First-principles data

Sr3PtTi2O9 in P-3c1 by r²SCAN -> mean atomic volume 12.0 Å³ per atom